Calculated properties

- surface reaction SiCl3_ads → SiCl2_ads + Cl_ads on single-crystal Rh(100): harmonic transition-state theory on optB88-vdW//rev-vdW-DF2 (remark: the same calculation in rev-vdW-DF2 missed its lab check on barriers) 200 °C forward rate constant, log10(k/s⁻¹) 11.8, 300 °C forward rate constant, log10(k/s⁻¹) 11.9, 400 °C forward rate constant, log10(k/s⁻¹) 11.9, log₁₀(k_−1/s⁻¹), reverse step, per site with θ = 1 for each reacting adsorbate, T = 300 °C 4.3
- the reaction CH3OH* → CH2OH* + H* on Mo(321) precovered with 6.3 I per nm², 1.11 nm² cell: harmonic transition-state theory on RPBE//rev-vdW-DF2 (remark: the layer rearranges into a higher form than its reference, and a lower one may exist) 200 °C forward rate constant, log10(k/s⁻¹) 0.3, 300 °C forward rate constant, log10(k/s⁻¹) 2.4, 400 °C forward rate constant, log10(k/s⁻¹) 3.9, log₁₀(k_−1/s⁻¹), reverse step, per site with θ = 1 for each reacting adsorbate, T = 300 °C 4.8, base-10 logarithm of the reaction probability per incident gas molecule at 300 °C, if not blocked by the layer -14.5
- the reaction (CH3)3CNH2* → CH3C(CH2)(CH3)NH2* + H* on Ru(0001) precovered with 5.9 CH3 per nm², 1.02 nm² cell: harmonic transition-state theory on rev-vdW-DF2 (remark: this method missed its lab check on clean surfaces' barriers; may be too fast, as any rise to the separated fragments isn't counted) 200 °C forward rate constant, log10(k/s⁻¹) 6.6, 300 °C forward rate constant, log10(k/s⁻¹) 7.6, 400 °C forward rate constant, log10(k/s⁻¹) 8.4
- (CH3)3CNH2(ads) → CH3C(CH2)(CH3)NH2(ads) + H(ads) on Ir(111) at a PF3 precoverage of 2.9 nm⁻², 1.03 nm² cell: harmonic transition-state theory on r2SCAN+rVV10//rev-vdW-DF2 (remark: the same calculation in rev-vdW-DF2 missed its lab check on clean surfaces' barriers; may be too fast, as any rise to the separated fragments isn't counted) 200 °C forward rate constant, log10(k/s⁻¹) 4.9, 300 °C forward rate constant, log10(k/s⁻¹) 6.2, 400 °C forward rate constant, log10(k/s⁻¹) 7.1